Compound, Symmetry, System, Method, Core-level ΔEb [eV], Core-level shift due to final-state effects [eV]
TiCu2, Cmcm, "Ti 2p core level, reference: titanium, in space group 194", r²SCAN, 0.21, -0.12